Simulation summary

According to PBEsol+D3(BJ), the (010) facet of Ag₂Se in No. 62 (4.8 Å slab) (remark: doubtful: it includes the strain energy of another functional's geometry) has a surface energy σ of 0.98 J m⁻².

At the N12 level, the (100) facet of beta-PbO₂ (7.5 Å slab) shows a surface energy σ of 0.73 J m⁻².

According to r2SCAN, the (110) facet of Rh₄CoGa₅ in No. 123 (8.4 Å slab) (remark: doubtful) has a surface energy σ of 1.45 J m⁻².

According to HSE06, the (100) facet of Mn₂Zr₂CGe₂ in No. 139 (7.6 Å slab) (remark: doubtful: it includes the strain energy of another functional's geometry) has a surface energy σ of 1.73 J m⁻².

At the vdW-DF2 level, the (010) surface of CdZn4Se2Te3 in Cm (4.2 Å film) (remark: doubtful: it includes the strain energy of another functional's geometry) shows a surface energy σ of 0.23 J m⁻².

According to PET-OMat-S (machine-learned potential), the (100) facet of HfZr₂Cr₂N₅ in No. 12 (10.4 Å slab) has a surface energy σ of 1.33 J m⁻².

At the HISS level, the (001) surface of Ta11Ru in Immm (20.6 Å film) (remark: doubtful: it includes the strain energy of another functional's geometry) shows a surface energy σ of 2.94 J m⁻².

According to PET-OMAD-S+D3(BJ) (machine-learned potential), the (010) facet of MgZnS₂ in No. 26 (20.3 Å slab) has a surface energy σ of 0.82 J m⁻².

At the r2SCAN level, the (110) facet of Mn₂CoAl in No. 99 (8.0 Å slab) shows a surface energy σ of 1.71 J m⁻².

At the LDA level, the (110) facet of La₂NiGa₆ in No. 225 (9.4 Å slab) (remark: doubtful: it includes the strain energy of another functional's geometry) shows a surface energy σ of 1.25 J m⁻².

According to HSE06, the (110) facet of GaNbO₄ in No. 109 (7.0 Å slab) has a surface energy σ of 0.84 J m⁻².

According to HSE06, the (112̄0) facet of Pt₂AuCu in No. 194 (4.1 Å slab) (remark: doubtful: it includes the strain energy of another functional's geometry) has a surface energy σ of 1.75 J m⁻².

According to PET-OMat-S (machine-learned potential), the (010) surface of Hf3Pd2NiGaAl2 in Amm2 (12.2 Å film) has a surface energy σ of 1.80 J m⁻².

According to PET-OMAD-S+D3(BJ) (machine-learned potential), the (010) facet of Rb₂ZrCl₄Br₂ in No. 12 (7.2 Å slab) (remark: doubtful) has a surface energy σ of 0.23 J m⁻².

At the MACE-MPA-0 (machine-learned potential) level, the (100) facet of Mg₅Sb in No. 65 (6.6 Å slab) shows a surface energy σ of 0.55 J m⁻².

According to PBEsol, the (101) facet of UCuSb₂ in No. 129 (7.8 Å slab) has a surface energy σ of 1.06 J m⁻².

According to HSE06, the (112̄0) facet of CsGeBiBr₆ in No. 149 (3.6 Å slab) (remark: doubtful: it includes the strain energy of another functional's geometry) has a surface energy σ of 0.11 J m⁻².

At the MEAM (force field) level, the (111) facet of Mn in No. 223 (6.6 Å slab) shows a surface energy σ of 1.47 J m⁻².

According to r2SCAN, the (100) facet of TaNiGe in No. 62 (6.2 Å slab) has a surface energy σ of 2.81 J m⁻².

According to r2SCAN, the (112̄0) facet of Mn₃Fe₂Co₂ in No. 160 (6.0 Å slab) (remark: doubtful: it includes the strain energy of another functional's geometry) has a surface energy σ of 1.30 J m⁻².

According to BEEF-vdW, the (100) facet of MgPtIn in No. 107 (8.7 Å slab) (remark: doubtful: it includes the strain energy of another functional's geometry) has a surface energy σ of 1.12 J m⁻².

According to PET-OMat-S (machine-learned potential), the (112̄0) facet of FeCoNi₃ in No. 160 (8.6 Å slab) has a surface energy σ of 2.40 J m⁻².

At the PBEsol level, the (110) surface of CrNi5 in P4/mmm (8.6 Å film) (remark: doubtful: the cells may be in different spin or electronic states, so their differences needn't come from the stated change) shows a surface energy σ of 2.78 J m⁻².

According to SevenNet-l3i5 (machine-learned potential), the (100) facet of HfAsP in No. 129 (3.6 Å slab) has a surface energy σ of 0.99 J m⁻².

At the MACE-MPA-0 (machine-learned potential) level, the (11-20) surface of YSiO in R-3m (3.8 Å film) shows a surface energy σ of 1.04 J m⁻².

According to PET-OMat-S (machine-learned potential), the (101) facet of CoCuSn₄ in No. 123 (3.6 Å slab) has a surface energy σ of 0.56 J m⁻².

According to PBEsol, the (110) facet of NbVFe₂ in No. 123 (7.9 Å slab) (remark: doubtful) has a surface energy σ of 2.94 J m⁻².

According to HSE06, the (110) facet of Y₂AgSe in No. 63 (3.9 Å slab) (remark: doubtful: it includes the strain energy of another functional's geometry) has a surface energy σ of 1.11 J m⁻².

According to r2SCAN, the (100) surface of MgZn2Al2 in I4/mmm (7.7 Å film) has a surface energy σ of 1.09 J m⁻².

At the HSE06 level, the (010) facet of VHf₂NbC₄ in No. 12 (4.7 Å slab) (remark: doubtful: it includes the strain energy of another functional's geometry) shows a surface energy σ of 3.56 J m⁻².

According to HSE06, the (0001) surface of GaAlP2 in R-3m (12.9 Å film) (remark: doubtful: it includes the strain energy of another functional's geometry) has a surface energy σ of 1.72 J m⁻².

At the BEEF-vdW level, the (10-10) surface of Mg3PtGa3Ge2 in P-62m (5.8 Å film) (remark: doubtful: it includes the strain energy of another functional's geometry) shows a surface energy σ of 0.74 J m⁻².